{"formula": "Rh5Tc", "sg": "P-6m2, #187", "xc": "PBEsol", "resistivity at 300 K of a square wire 8 nm wide [μΩ cm]": 12.9}
{"formula": "ordered Mg0.5Zn0.5O", "sg": "I41/amd, #141", "lab value": "Mg0.5Zn0.5O (alloy): band gap 4.5 eV (film)", "xc": "HSE06", "computed band gap [eV]": 3.76}
{"formula": "AlNaTe2", "sg": "I-42d, #122", "xc": "HSE06", "computed least direct gap [eV]": 3.09}
{"formula": "CoO3Pr", "sg": "R-3c, #167", "lab value": "CoO3Pr (perovskite, Pnma): density 7.575 g/cm³ (from unit-cell volume)", "xc": "r2SCAN", "density [g/cm³]": 7.60, "energy above competing phases [meV/atom]": -45}